* Sc4Ga5Al (P4/m, tetragonal), neutral Ga vacancy (4-fold site), 30-atom cell: DFT-PBEsol electronic DOS in a window of about ±0.4 eV centered on the Fermi energy 0.526 states/eV per atom
* Hf3Rh2In3 (P31m, trigonal), substitutional Sn impurity at the In site, 1 in 18: r²SCAN+SOC (remark: doubtful: it includes the strain energy of another functional's geometry) substitutional energy -0.04 eV
* Pt2Au3Ag2 (C2/m, monoclinic): MACE-MPA-0 (machine-learned potential) (remark: without LO-TO splitting) highest Γ-point phonon frequency 148 cm-1
* Pt3TeSSe4 (P3m1, trigonal): HSE06+D3(BJ) electronic DOS in a window of about ±0.4 eV centered on the Fermi energy 0.155 states/eV per atom
* ScBi3O6 (P2_1/c, monoclinic): DFT (r2SCAN) length of lattice vector a 5.677 Å, b-axis lattice constant 6.205 Å, length of lattice vector c 10.00 Å
* SrCaIr2Si2 (P4mm), neutral Ca-on-Sr antisite, 24-atom cell: DFT-PBEsol electronic DOS in a window of about ±0.4 eV centered on the Fermi energy 0.482 states/eV per atom
* WNbS4 (P-6m2, hexagonal), neutral W vacancy, 24-atom cell: r²SCAN+rVV10 electronic DOS in a window of about ±0.4 eV centered on the Fermi energy 0.614 states/eV per atom
* Ba2SrAu (P4/mmm, tetragonal), substitutional La impurity at the Ba site, 1 in 16: DFT (r2SCAN) electronic DOS in a window of about ±0.4 eV centered on the Fermi energy 0.992 states/eV per atom
* TaSn2S6 (C2/m, monoclinic), free-standing 2D crystal, 2 layers: DFT (LDA) (remark: doubtful) work function φ 5.75 eV
* YAlC (Cmcm, orthorhombic), (110)-oriented surface, 6.5 Å film: rMS-RPBEl electronic DOS in a window of about ±0.2 eV centered on the Fermi energy 0.292 states/eV per atom
* Ni4Cu3Al7 (Amm2, orthorhombic), substitutional Ge impurity at the Al site (site 2 of 7), 14.3% Ge: HISS electronic DOS in a window of about ±0.4 eV centered on the Fermi energy 0.179 states/eV per atom
* Sr2PtZn (Amm2): PET-MAD-S 1.6 (machine-learned potential) (remark: without LO-TO splitting) highest Γ-point phonon frequency 178 cm-1
* In3Ga5P7As (Cm, monoclinic), neutral In vacancy (site 2 of 3), 32-atom cell, from the pure elements: optB88-vdW (remark: doubtful: it includes the strain energy of another functional's geometry) defect formation energy 3.32 eV
* Hf5N4 (I4/m, tetragonal), (100)-oriented surface, 10.6 Å film: r²SCAN+SOC (remark: doubtful: it includes the strain energy of another functional's geometry) surface energy per unit area 2.27 J/m2
* Ti4Fe5Al (P4/mmm), (110) surface, 4.1 Å film: SevenNet-l3i5 (machine-learned potential) surface energy per unit area 1.91 J/m2
* Zr4Ti3Mn5V4 (I4mm, tetragonal): N12 total magnetic moment per atom 0.00 Bohr magnetons per atom
* δ-WN (P-6m2, hexagonal), substitutional Al impurity at the W site, 1 in 18: hybrid DFT (HSE06) (remark: doubtful: it includes the strain energy of another functional's geometry) substitutional energy -2.28 eV
* Y3Cu9Al2 (C2/m): DFT (LDA) electronic DOS in a window of about ±0.4 eV centered on the Fermi energy 0.520 states/eV per atom
* MgLa2IrO6, (010) film, about 8 Å thick, with Se for the outermost O: DFT-PBEsol work function φ 4.72 eV
* La4InTe3 (I4/mmm, tetragonal), (100)-oriented surface, 9.6 Å film: DFT (r2SCAN) surface energy per unit area 0.53 J/m2
* Au6Cu5In (P2/m, monoclinic), (001)-oriented surface, 6.6 Å film: DFT (r2SCAN) average nearest-neighbour interatomic distance 2.675 Å, z_max − z_min of the slab's atomic positions 4.603 Å, smallest interatomic separation 2.646 Å
* Nb3V2Ru3 (Amm2, orthorhombic): DFT-PBEsol ΔH_f -0.23 eV/atom
* CaScCuSe3 (P21/m), (010) surface, 7.7 Å film: hybrid DFT (HSE06) average nearest-neighbour interatomic distance 2.533 Å, z_max − z_min of the slab's atomic positions 7.375 Å, smallest interatomic separation 2.362 Å
* orthorhombic AgGaS2, (010)-oriented surface, 7.9 Å film: GAM ionisation energy 6.05 eV
* ZrCuAl (P-62m), (10-10) surface, 22.7 Å film: BEEF-vdW work function φ 3.73 eV
* KBaHgSb (F-43m, cubic), (110)-oriented surface, 8.7 Å film: N12-SX calculated E_g 0.75 eV
* CuBiO3 (P2_1/c, monoclinic): DFT (r2SCAN) ΔH_f -0.93 eV/atom
* CaZn3Ge2 (C2/m, monoclinic), (100)-oriented surface, 14.4 Å film: vdW-DF3-opt2 electronic DOS in a window of about ±0.2 eV centered on the Fermi energy 0.330 states/eV per atom
* NaAlPH (P63mc), neutral Cu interstitial, 72-atom cell: hybrid DFT (HSE06) maximum atom-resolved spin moment 0.060 μ_B
* Mo2N3 (Cm, monoclinic), neutral N interstitial, 30-atom cell, N-rich: hybrid DFT (HSE06) (remark: doubtful: it includes the strain energy of another functional's geometry) defect formation energy 3.68 eV
* Lu3ScH4O4Se4 (Cm): hybrid DFT (HSE06) density 6.325 g/cm³, average nearest-neighbour interatomic distance 1.736 Å, length of lattice vector a 11.15 Å, b-axis lattice constant 7.781 Å, length of lattice vector c 6.501 Å, β (conventional cell) 117.3 deg
* Au2AgIn (I-4m2), (100) surface, 10.2 Å film: DFT (r2SCAN) work function φ 4.44 eV